* HfPtNiIn (F-43m), (110) surface, 4.5 Å film: HISS+SOC electronic DOS in a window of about ±0.2 eV centered on the Fermi energy 0.615 states/eV per atom
* Ca4Mg5Sc (P4/mmm), (110) face, thickness t = 10.7 Å: PBEsol electronic DOS in a window of about ±0.2 eV centered on the Fermi energy 0.995 states/eV per atom
* Ti6Sn2O (Fm-3m), (111) surface, 19.1 Å film: r²SCAN electronic DOS in a window of about ±0.2 eV centered on the Fermi energy 1.193 states/eV per atom
* Hf5NbIn2 (I4/mmm): PBEsol electronic DOS in a window of about ±0.2 eV centered on the Fermi energy 0.899 states/eV per atom
* NbRhAu (I4mm): WC electronic DOS in a window of about ±0.2 eV centered on the Fermi energy 0.634 states/eV per atom, Fermi velocity averaged over the Fermi surface 3.497 10⁵ m/s
* ThPt2B2C (I4/mmm), (100) surface, 7.6 Å film: r²SCAN electronic DOS in a window of about ±0.2 eV centered on the Fermi energy 0.649 states/eV per atom
* SrScPd2Al (I-4m2): LDA electronic DOS in a window of about ±0.2 eV centered on the Fermi energy 0.692 states/eV per atom
* Hf2Co2Zn, (010) film, about 10 Å thick (on the ordered crystal's own axes): r²SCAN electronic DOS in a window of about ±0.2 eV centered on the Fermi energy 0.755 states/eV per atom
* ScMo5 (Cmmm), (010) face, thickness t = 9.6 Å: PBEsol electronic DOS in a window of about ±0.2 eV centered on the Fermi energy 1.513 states/eV per atom
* PtB (I4/mmm), (100) surface, 5.7 Å film: r²SCAN (remark: doubtful) electronic DOS in a window of about ±0.2 eV centered on the Fermi energy 0.240 states/eV per atom
* Ba2AuSi (R3m), (11-20) face, thickness t = 6.7 Å: HSE06 electronic DOS in a window of about ±0.2 eV centered on the Fermi energy 0.426 states/eV per atom
* Ba3Sr4 (I4/mmm), (101) face, thickness t = 9.5 Å: r2SCAN+D4 electronic DOS in a window of about ±0.2 eV centered on the Fermi energy 1.535 states/eV per atom
* TiVMoPt (F-43m), (110) face, thickness t = 4.3 Å: PBEsol electronic DOS in a window of about ±0.2 eV centered on the Fermi energy 1.086 states/eV per atom
* Mg2Y3In (P4/mmm), (110) surface, 8.0 Å film: r²SCAN electronic DOS in a window of about ±0.2 eV centered on the Fermi energy 1.029 states/eV per atom
* TiNiCu2 (P21/m), (010) face, thickness t = 7.5 Å: r²SCAN electronic DOS in a window of about ±0.2 eV centered on the Fermi energy 0.691 states/eV per atom
* Ni2SnAs (Pmmn), (001) face, thickness t = 19.5 Å: r²SCAN electronic DOS in a window of about ±0.2 eV centered on the Fermi energy 0.565 states/eV per atom
* PtPd (P-6m2), (11-20) face, thickness t = 6.8 Å: r2SCAN+SOC (remark: doubtful) electronic DOS in a window of about ±0.2 eV centered on the Fermi energy 1.696 states/eV per atom
* La5Se4S (I4/mmm), (110) face, thickness t = 6.0 Å: r²SCAN electronic DOS in a window of about ±0.2 eV centered on the Fermi energy 0.439 states/eV per atom
* CuWO4 (P21/c), (001) surface, 7.9 Å film: PBEsol (remark: not the ground state; doubtful: two programs disagree under PBEsol) electronic DOS in a window of about ±0.2 eV centered on the Fermi energy 0.114 states/eV per atom
* AgCu3Al2 (P3m1): r²SCAN electronic DOS in a window of about ±0.2 eV centered on the Fermi energy 0.287 states/eV per atom
* Ti2RuRh (Fm-3m), (110) surface, 8.6 Å film: PBEsol electronic DOS in a window of about ±0.2 eV centered on the Fermi energy 0.691 states/eV per atom
* AgSbSe3 (C2/m), (100) face, thickness t = 13.6 Å: LDA electronic DOS in a window of about ±0.2 eV centered on the Fermi energy 0.587 states/eV per atom
* AgCu6 (Immm), (010) face, thickness t = 7.0 Å: HSE06 (remark: doubtful) electronic DOS in a window of about ±0.2 eV centered on the Fermi energy 0.246 states/eV per atom
* Pt2GeSi2 (P21/m), (010) face, thickness t = 7.2 Å: TM electronic DOS in a window of about ±0.2 eV centered on the Fermi energy 0.547 states/eV per atom
* ScRu4Sn3 (I4/mmm), (100) face, thickness t = 9.0 Å: PBEsol (remark: doubtful) electronic DOS in a window of about ±0.2 eV centered on the Fermi energy 0.792 states/eV per atom
* Sc3Cu (Immm): LDA electronic DOS in a window of about ±0.2 eV centered on the Fermi energy 1.262 states/eV per atom, Fermi velocity averaged over the Fermi surface 2.002 10⁵ m/s
* Ti3MoGa2 (P4/mmm), (110) face, thickness t = 6.8 Å: HSE06 electronic DOS in a window of about ±0.2 eV centered on the Fermi energy 0.719 states/eV per atom
* Ba2Cu2BiS5 (C2/m), (010) face, thickness t = 4.0 Å: r2SCAN+D3(BJ)-ATM electronic DOS in a window of about ±0.2 eV centered on the Fermi energy 0.497 states/eV per atom
* Sr2MgIn2 (P4/mbm), (100) surface, 11.9 Å film: HISS electronic DOS in a window of about ±0.2 eV centered on the Fermi energy 0.499 states/eV per atom
* Ba2PtCuZn6 (R-3m): r2SCAN-L electronic DOS in a window of about ±0.2 eV centered on the Fermi energy 0.533 states/eV per atom
* La3AuGa2 (P4/mmm), (110) face, thickness t = 7.9 Å: PBEsol electronic DOS in a window of about ±0.2 eV centered on the Fermi energy 0.944 states/eV per atom
* BaSr2RhO5 (Immm), (010) face, thickness t = 8.9 Å: PBEsol electronic DOS in a window of about ±0.2 eV centered on the Fermi energy 0.365 states/eV per atom, spin polarization ratio near the Fermi energy -35.14 %, largest local spin magnetic moment μ_spin 0.616 μ_B